Calculated properties

| formula | case | theory | remark | result |
|---|---|---|---|---|
| gas-phase reaction Ag(OMe) → AgH + HCHO | - | PBE0-D3(BJ) | - | magnitude of the transition state's imaginary frequency 834 cm-1; C-H distance in the transition state (breaking bond) 1.497 Å; Ag-O distance in the transition state (breaking bond) 2.360 Å; Ag-H distance in the transition state (forming bond) 1.795 Å |
| the gas-phase reaction GeCl3(O2CH) → GeHCl3 + CO2 | - | PBE0-D3(BJ) | - | magnitude of the transition state's imaginary frequency 555 cm-1; C-H distance in the transition state (breaking bond) 1.370 Å; Ge-O distance in the transition state (breaking bond) 2.099 Å; Ge-H distance in the transition state (forming bond) 1.751 Å |
| gas-phase reaction Ag(OtBu) → Ag(OH) + Me2C=CH2 | - | ωB97M-V | the program warned about an electronic state | magnitude of the transition state's imaginary frequency 1213 cm-1; C-H distance in the transition state (breaking bond) 1.606 Å; O-C distance in the transition state (breaking bond) 1.561 Å; O-H distance in the transition state (forming bond) 1.101 Å |
| gas-phase reaction Ru(allyl)2(cod) + H2 → Ru(allyl)H(cod) + propene | cod: 1,5-cyclooctadiene | PBE0-D3(BJ) | - | magnitude of the transition state's imaginary frequency 662 cm-1; H-H distance in the transition state (breaking bond) 1.908 Å; Ru-C distance in the transition state (breaking bond) 2.222 Å; C-H distance in the transition state (forming bond) 1.631 Å; Ru-H distance in the transition state (forming bond) 1.589 Å |
| gas-phase reaction BiH2(NHtBu) → BiH2(NH2) + Me2C=CH2 | - | PBE0-D3(BJ) | - | magnitude of the transition state's imaginary frequency 1185 cm-1; C-H distance in the transition state (breaking bond) 1.661 Å; N-C distance in the transition state (breaking bond) 1.556 Å; N-H distance in the transition state (forming bond) 1.154 Å |
| gas-phase reaction MoH(NMe2)3 → Mo(NMe2)2 + HNMe2 | - | PBE0-D3(BJ) | a ground state's spin is unsure | magnitude of the transition state's imaginary frequency 1106 cm-1; Mo-H distance in the transition state (breaking bond) 1.818 Å; Mo-N distance in the transition state (breaking bond) 2.076 Å; N-H distance in the transition state (forming bond) 1.291 Å |
| gas-phase reaction SnH3I → SnH2 + HI | - | PBE0-D3(BJ) | - | magnitude of the transition state's imaginary frequency 395 cm-1; Sn-H distance in the transition state (breaking bond) 1.883 Å; Sn-I distance in the transition state (breaking bond) 3.100 Å; I-H distance in the transition state (forming bond) 1.887 Å |
| gas-phase reaction SiMe3Et → SiHMe3 + C2H4 | - | PBE0-D3(BJ) | - | magnitude of the transition state's imaginary frequency 684 cm-1; C-H distance in the transition state (breaking bond) 1.680 Å; Si-C distance in the transition state (breaking bond) 2.350 Å; Si-H distance in the transition state (forming bond) 1.629 Å |
| gas-phase reaction Zr(NHEt)(NMe2)3 → Zr(NH2)(NMe2)3 + C2H4 | - | PBE0-D3(BJ) | - | magnitude of the transition state's imaginary frequency 1094 cm-1; C-H distance in the transition state (breaking bond) 1.698 Å; N-C distance in the transition state (breaking bond) 1.539 Å; N-H distance in the transition state (forming bond) 1.157 Å |
| gas-phase reaction CrO2(OiPr)2 → CrO2(OH)(OiPr) + propene | - | PBE0-D3(BJ) | - | magnitude of the transition state's imaginary frequency 966 cm-1; C-H distance in the transition state (breaking bond) 1.206 Å; O-C distance in the transition state (breaking bond) 2.311 Å; O-H distance in the transition state (forming bond) 1.583 Å |
| gas-phase reaction SiH3(nBu) → SiH4 + C4H8 | C4H8: 1-butene | PBE0-D3(BJ) | - | magnitude of the transition state's imaginary frequency 937 cm-1; C-H distance in the transition state (breaking bond) 1.712 Å; Si-C distance in the transition state (breaking bond) 2.119 Å; Si-H distance in the transition state (forming bond) 1.585 Å |
| the gas-phase reaction SiH2Me2 → SiHMe + CH4 | - | PBE0-D3(BJ) | - | magnitude of the transition state's imaginary frequency 1221 cm-1; Si-H distance in the transition state (breaking bond) 1.518 Å; Si-C distance in the transition state (breaking bond) 2.235 Å; C-H distance in the transition state (forming bond) 1.496 Å |
| gas-phase reaction Si(NiPr2)(OMe)3 → Si(NHiPr)(OMe)3 + propene | - | PBE0-D3(BJ) | - | magnitude of the transition state's imaginary frequency 876 cm-1; C-H distance in the transition state (breaking bond) 1.734 Å; N-C distance in the transition state (breaking bond) 1.639 Å; N-H distance in the transition state (forming bond) 1.122 Å |
| gas-phase reaction SiPh(OMe)3 + H2O → Si(OH)(OMe)3 + C6H6 | - | PBE0-D3(BJ) | - | magnitude of the transition state's imaginary frequency 1212 cm-1; O-H distance in the transition state (breaking bond) 1.262 Å; Si-C distance in the transition state (breaking bond) 2.128 Å; C-H distance in the transition state (forming bond) 1.330 Å; Si-O distance in the transition state (forming bond) 1.876 Å |
| gas-phase reaction SiBr4 + HF → SiFBr3 + HBr | - | PBE0-D3(BJ) | - | magnitude of the transition state's imaginary frequency 197 cm-1; F-H distance in the transition state (breaking bond) 1.028 Å; Si-Br distance in the transition state (breaking bond) 2.528 Å; Br-H distance in the transition state (forming bond) 1.844 Å; Si-F distance in the transition state (forming bond) 1.924 Å |
| gas-phase reaction Co(acac)2 + HF → CoF(acac) + Hacac | acac: acetylacetonato | PBE0-D3(BJ) | - | magnitude of the transition state's imaginary frequency 119 cm-1; F-H distance in the transition state (breaking bond) 1.051 Å; Co-O distance in the transition state (breaking bond) 2.553 Å; O-H distance in the transition state (forming bond) 1.290 Å; Co-F distance in the transition state (forming bond) 2.038 Å |
| gas-phase reaction TiCp(OiPr)3 → TiCp(OH)(OiPr)2 + propene | - | PBE0-D3(BJ) | - | magnitude of the transition state's imaginary frequency 1492 cm-1; C-H distance in the transition state (breaking bond) 1.267 Å; O-C distance in the transition state (breaking bond) 2.146 Å; O-H distance in the transition state (forming bond) 1.412 Å |
| gas-phase reaction B(OtBu)3 + H2O → B(OH)(OtBu)2 + tBuOH | - | PBE0-D3(BJ) | - | magnitude of the transition state's imaginary frequency 1209 cm-1; O-H distance in the transition state (breaking bond) 1.225 Å; B-O distance in the transition state (breaking bond) 1.570 Å; O-H distance in the transition state (forming bond) 1.198 Å; B-O distance in the transition state (forming bond) 1.623 Å |
| gas-phase reaction Y(MeCp)3 + NH3 → Y(MeCp)2(NH2) + MeCpH | - | PBE0-D3(BJ) | - | magnitude of the transition state's imaginary frequency 726 cm-1; N-H distance in the transition state (breaking bond) 1.566 Å; Y-C distance in the transition state (breaking bond) 3.646 Å; C-H distance in the transition state (forming bond) 1.261 Å; Y-N distance in the transition state (forming bond) 2.267 Å |
| gas-phase reaction Zn(OtBu)2 → Zn(OH)(OtBu) + Me2C=CH2 | - | PBE0-D3(BJ) | - | magnitude of the transition state's imaginary frequency 1802 cm-1; C-H distance in the transition state (breaking bond) 1.349 Å; O-C distance in the transition state (breaking bond) 1.951 Å; O-H distance in the transition state (forming bond) 1.273 Å |
| gas-phase reaction SiH3Me + H2O → SiH2Me(OH) + H2 | - | PBE0-D3(BJ) | - | magnitude of the transition state's imaginary frequency 1146 cm-1; O-H distance in the transition state (breaking bond) 1.109 Å; Si-H distance in the transition state (breaking bond) 1.760 Å; H-H distance in the transition state (forming bond) 1.162 Å; Si-O distance in the transition state (forming bond) 1.892 Å |
| gas-phase reaction TaI5 + H2S → TaI4(SH) + HI | - | PBE0-D3(BJ) | - | magnitude of the transition state's imaginary frequency 136 cm-1; S-H distance in the transition state (breaking bond) 1.917 Å; Ta-I distance in the transition state (breaking bond) 3.329 Å; I-H distance in the transition state (forming bond) 1.726 Å; Ta-S distance in the transition state (forming bond) 2.491 Å |
| gas-phase reaction Si(nBu)F3 → SiHF3 + C4H8 | C4H8: 1-butene | PBE0-D3(BJ) | - | magnitude of the transition state's imaginary frequency 503 cm-1; C-H distance in the transition state (breaking bond) 1.873 Å; Si-C distance in the transition state (breaking bond) 2.083 Å; Si-H distance in the transition state (forming bond) 1.557 Å |
| gas-phase reaction Ru(EtCp)(dmpd) + H2O → Ru(EtCp)(OH) + Hdmpd | dmpd: 2,4-dimethylpentadienyl | PBE0-D3(BJ) | - | magnitude of the transition state's imaginary frequency 1185 cm-1; O-H distance in the transition state (breaking bond) 1.251 Å; Ru-C distance in the transition state (breaking bond) 3.392 Å; C-H distance in the transition state (forming bond) 1.346 Å; Ru-O distance in the transition state (forming bond) 2.097 Å |
| the gas-phase reaction Te(tBu)2 + HF → Te(tBu)F + isobutane | - | PBE0-D3(BJ) | - | magnitude of the transition state's imaginary frequency 1426 cm-1; F-H distance in the transition state (breaking bond) 1.202 Å; Te-C distance in the transition state (breaking bond) 2.655 Å; C-H distance in the transition state (forming bond) 1.383 Å; Te-F distance in the transition state (forming bond) 2.339 Å |
| the gas-phase reaction InH2(OEt) → InH + EtOH | - | PBE0-D3(BJ) | - | magnitude of the transition state's imaginary frequency 1308 cm-1; In-H distance in the transition state (breaking bond) 1.770 Å; In-O distance in the transition state (breaking bond) 2.174 Å; O-H distance in the transition state (forming bond) 1.504 Å |
| gas-phase reaction Al(CH2CHCH2)(C2H5)2 → AlH(CH2CHCH2)(C2H5) + C2H4 | - | PBE0-D3(BJ) | a bond opens before this saddle, over an unknown barrier | magnitude of the transition state's imaginary frequency 610 cm-1; C-H distance in the transition state (breaking bond) 1.768 Å; Al-C distance in the transition state (breaking bond) 2.146 Å; Al-H distance in the transition state (forming bond) 1.664 Å |
| gas-phase reaction SiH(NMe2)3 + NH3 → Si(NH2)(NMe2)3 + H2 | - | PBE0-D3(BJ) | - | magnitude of the transition state's imaginary frequency 1240 cm-1; N-H distance in the transition state (breaking bond) 1.200 Å; Si-H distance in the transition state (breaking bond) 1.890 Å; H-H distance in the transition state (forming bond) 1.125 Å; Si-N distance in the transition state (forming bond) 1.895 Å |
| the gas-phase reaction SiCl3(StBu) → SiCl3(SH) + Me2C=CH2 | - | PBE0-D3(BJ) | - | magnitude of the transition state's imaginary frequency 631 cm-1; C-H distance in the transition state (breaking bond) 1.172 Å; S-C distance in the transition state (breaking bond) 3.046 Å; S-H distance in the transition state (forming bond) 2.103 Å |
| gas-phase reaction SiMe3(NMe2) + HF → SiMe3F + HNMe2 | - | PBE0-D3(BJ) | - | magnitude of the transition state's imaginary frequency 252 cm-1; F-H distance in the transition state (breaking bond) 1.391 Å; Si-N distance in the transition state (breaking bond) 1.894 Å; N-H distance in the transition state (forming bond) 1.093 Å; Si-F distance in the transition state (forming bond) 2.254 Å |
| gas-phase reaction Hf(NMe2)3(OEt) → HfH(NMe2)3 + MeCHO | - | PBE0-D3(BJ) | - | magnitude of the transition state's imaginary frequency 177 cm-1; C-H distance in the transition state (breaking bond) 2.495 Å; Hf-O distance in the transition state (breaking bond) 2.491 Å; Hf-H distance in the transition state (forming bond) 1.908 Å |
| gas-phase reaction Al(dmap)I2 → Al(CH3)I2 + CH3N(CH3)CH2CHO | dmap: 1-dimethylamino-2-propoxide | PBE0-D3(BJ) | - | magnitude of the transition state's imaginary frequency 321 cm-1; C-C distance in the transition state (breaking bond) 2.266 Å; Al-O distance in the transition state (breaking bond) 1.908 Å; Al-C distance in the transition state (forming bond) 2.088 Å |